DFT results

Ca2V3O8 [C2/m], +0.75% biaxial strain in the (001) plane by DFT-HSE06 => calculated band gap Eg 2.51 eV
Mo15Co [Pm-3m], -0.75% uniaxial strain along [111] by EAM (force field) => E_strain 0.800 meV atom⁻¹, uniaxial normal stress (compression negative) -2.228 GPa